Simulation summary

[PBE] MnCoGa2 [Fm-3m]: theoretical electronic band gap = 0.00 eV